compound	system	method	remark	result
SiH₃ on the Si-terminated TiSi₂(111) slab (Strukturbericht C54, initial Cl adatom density 7.3 per nm²)	1.36 nm² cell	rev-vdW-DF2	the surface itself rearranges; the layer rearranges into a lower form than its reference; an adsorbed state may be short-lived; the layer has a lower arrangement that the search missed; may include a further rebuilding of the surface	shortest bond from adsorbate Si to surface Si 2.36 Å; r(Si–H) within the adsorbate 1.49 Å
SiHCl₂ adsorbed on the Si-precovered (2.6 nm⁻²), Ni/Si-terminated (111) surface of NiSi	1.16 nm² cell	rev-vdW-DF2	-	shortest bond from adsorbate Si to surface Si 2.35 Å; longest Cl-Si bond length in the adsorbate 2.07 Å; r(Si–H) within the adsorbate 1.49 Å
SiH3SiHSiH3 adsorbed on Si-terminated ZrSi2(021) (axes c < a < b)	-	rev-vdW-DF2	-	shortest bond from adsorbate Si to surface Si 2.33 Å; d_min(Si–Zr), adsorbate Si to surface Zr 2.94 Å; d_min(H–Zr), adsorbate H to surface Zr 2.08 Å; longest Si-H bond length in the adsorbate 1.57 Å; longest intra-adsorbate Si-Si bond length 2.37 Å
SiCl₂I adsorbed on the Si-terminated (112) surface of tetragonal MoSi₂	-	rev-vdW-DF2	some starts fell apart, so it may be short-lived	shortest bond from adsorbate Si to surface Si 2.34 Å; longest Cl-Si bond length in the adsorbate 2.08 Å; r(Si–I) within the adsorbate 2.48 Å
atomic Si adsorbed on Mo(110) precovered with 14.3 Si per nm²	1.12 nm² cell	rev-vdW-DF2	the surface itself rearranges; the layer rearranges into a higher form than its reference, and a lower one may exist	shortest bond from adsorbate Si to surface Si 2.44 Å; d_min(Si–Mo), adsorbate Si to surface Mo 2.64 Å
SiHI surface species on a NbSi₂(101̄2) slab with silicon termination	-	rev-vdW-DF2	-	shortest bond from adsorbate Si to surface Si 2.46 Å; d_min(Si–Nb), adsorbate Si to surface Nb 2.56 Å; d_min(H–Nb), adsorbate H to surface Nb 1.92 Å; r(Si–H) within the adsorbate 1.74 Å; r(Si–I) within the adsorbate 2.47 Å
atomic Si adsorbed on Co/Si-terminated CoSi(100) precovered with 14.1 Si per nm²	1.56 nm² cell	rev-vdW-DF2	an adsorbed state may be short-lived	shortest bond from adsorbate Si to surface Si 2.35 Å
adsorbed SiClI₃ on the silicon-terminated (210) surface of TiSi (indexed with b < c < a)	-	rev-vdW-DF2	an adsorbate has partly split; some starts fell apart, so it may be short-lived	shortest bond from adsorbate Si to surface Si 2.68 Å; d_min(I–Ti), adsorbate I to surface Ti 2.73 Å; r(Cl–Si) within the adsorbate 2.12 Å; longest Si-I bond length in the adsorbate 2.97 Å
SiH₃SiH₂ adsorbed on CoSi₂(110) exposing both Co and Si atoms	-	rev-vdW-DF2	a bond is so stretched that an adsorbate may be little more than its pieces	shortest bond from adsorbate Si to surface Si 2.34 Å; d_min(Si–Co), adsorbate Si to surface Co 2.34 Å; d_min(H–Co), adsorbate H to surface Co 1.53 Å; longest Si-H bond length in the adsorbate 1.75 Å; Si-Si bond length of the adsorbed species 2.41 Å
SiHBr adsorbed on the Si-terminated (112) surface of tetragonal WSi₂	-	rev-vdW-DF2	the surface itself rearranges	shortest bond from adsorbate Si to surface Si 2.27 Å; d_min(Si–W), adsorbate Si to surface W 2.56 Å; r(Si–H) within the adsorbate 1.50 Å; r(Si–Br) within the adsorbate 2.27 Å
SiICH₃ surface species on a TaSi₂(101̄2) slab with silicon termination	-	rev-vdW-DF2	some starts fell apart, so it may be short-lived	shortest bond from adsorbate Si to surface Si 2.41 Å; d_min(Si–Ta), adsorbate Si to surface Ta 2.53 Å; d_min(I–Si), adsorbate I to surface Si 3.13 Å; d_min(I–Ta), adsorbate I to surface Ta 3.26 Å; r(C–H) within the adsorbate 1.10 Å; r(C–Si) within the adsorbate 1.88 Å
SiH₃SiH₂* on Si-precovered Ru(0001), 11.8 Si nm⁻²	1.02 nm² cell	rev-vdW-DF2	the surface itself rearranges; the layer rearranges into a lower form than its reference	shortest bond from adsorbate Si to surface Si 2.35 Å; longest Si-H bond length in the adsorbate 1.50 Å; Si-Si bond length of the adsorbed species 2.35 Å